First-principles data

Calculations on the (100) surface of Cs2MgI4 (I4/mmm) (5.8 Å film) with GGA-PBEsol yield an ionization energy of 5.3 eV. Calculations on a (112̄0) slab of BeZn₂SeTe₂ (P3m1, no. 156) (10.2 Å film) with BEEF-vdW yield an electron affinity of 3.8 eV. Calculations on a (101̄0) thin film of PbSnS₂ (about 8 Å thick ({211} on the underlying cubic axes), with Sr for the outermost Pb) with HSE yield a theoretical band gap of 0.9 eV. With vdW-DF-C09, we obtain for the neutral point defect v(Ti) (site 1 of 2) in TiNbC (R3m, no. 160) (24-atom cell) a density of states within about 0.4 eV of the Fermi level of 0.613 states/eV per atom. With HSE, we obtain for the neutral point defect v(O) (3-fold site) in RbO₈ (C2/m, no. 12) (36-atom cell) (remark: doubtful: the average over energy may be far from the value at the Fermi level itself, and can even change the other way) a density of states within about 0.4 eV of the Fermi level of 0.202 states/eV per atom. Calculations on a (001) slab of InI₂ (Pnna, no. 52) (5.5 Å film) with r²SCAN yield a surface energy of 0.0 J/m². With GGA-PBEsol, we obtain for the point defect P(S) (site 1 of 5) in Cs₂Ba₃Cu₂Sb₂S₁₀ (P1̄, no. 2) (1 in 20) a net spin moment of the cell of 1 μB and a largest spin moment on one atom of 0.184 μB. Calculations on the neutral point defect v(In) in NiAgIn₄ (P4/mmm, no. 123) (24-atom cell, from the pure elements) with r²SCAN (remark: doubtful) yield a formation energy of 1.3 eV.